* Ga₅Ge₃Te₄ (space group Pmn2₁): r2SCAN+rVV10 theoretical energy band gap 0.00 eV
* ErPdGa₂ (space group Cmcm): r2SCAN cell volume per atom 17.9 A^3/atom
* Si: the Si(001) surface with 1 B, 2 Cl and 3 Si added, structure aedfbe: PBEsol relative energy (starting structure = 0) -2.54 eV
* Cu₂SiSe₃ (space group Cc), Hᵢ center: the study of a defect (r2SCAN+rVV10, against HSE06's band edges) ΔH_f of the defect at E_F = E_VBM + E_g/2 in its most favorable growth limit 1.33 eV
* SrB₄O₇ (space group Pmn2₁): r2SCAN E_f -2.82 eV per atom; vs experimental value: formation enthalpy = -3332.6 kJ/mol (orthorhombic, 298 K)
* Cd (space group P3̄m1): r2SCAN+rVV10 net magnetization 0.00 Bohr magnetons per atom
* BaCaMg₂Si₂ (001) (space group P4/nmm): PBE work function 1.62 eV
* GaP with 1×10¹⁵ cm⁻³ Be at +0.39% strain: effective-mass theory with HSE06 parameters and dopant level (remark: the next with an even envelope) energy difference between the ground state and the next level 22.4 meV